Computed values

compound & space group & case & functional & result \\
\hline
Zr3TaAl2C2 & P-3m1 & - & SevenNet-l3i5 (machine-learned potential) & wavenumber of the lowest-lying optical phonon at the Brillouin zone centre (negative if imaginary) 33.87 cm^-1 \\
K2CuAuCl6 & I4/mmm & - & SevenNet-0 (machine-learned potential) & wavenumber of the lowest-lying optical phonon at the Brillouin zone centre (negative if imaginary) -53.40 cm^-1 \\
Ni$_{6}$PtW & P4/mmm, no. 123 & - & EAM (force field) & wavenumber of the lowest-lying optical phonon at the Brillouin zone centre (negative if imaginary) 106.2 cm^-1 \\
AgBa$_{6}$Ni & P$\bar{3}$1c, no. 163 & - & PET-OMat-S (machine-learned potential) & wavenumber of the lowest-lying optical phonon at the Brillouin zone centre (negative if imaginary) 22.26 cm^-1 \\
In$_4$GaAlP$_6$ & Cm & - & PET-MAD-S 1.6 (machine-learned potential) & wavenumber of the lowest-lying optical phonon at the Brillouin zone centre (negative if imaginary) 55.55 cm^-1 \\
GaN$_{4}$ScY$_{2}$ & C2/m, no. 12 & in the Y$_{2}$ScInN$_{4}$ lattice & DFT (PBEsol) & wavenumber of the lowest-lying optical phonon at the Brillouin zone centre (negative if imaginary) -57.73 cm^-1; average electronic part of the relative permittivity 10.28; long-wavelength index of refraction (isotropic average) 3.206 \\
C$_{8}$H$_{6}$N$_{2}$S$_{6}$ & P2$_{1}$/c, no. 14 & under an applied pressure of 1.5 GPa & rVV10 & wavenumber of the lowest-lying optical phonon at the Brillouin zone centre (negative if imaginary) 33.01 cm^-1 \\
Cu$_{4}$GaMnSnZn & P4/mmm, no. 123 & - & DFT (PBEsol) & wavenumber of the lowest-lying optical phonon at the Brillouin zone centre (negative if imaginary) -57.48 cm^-1 \\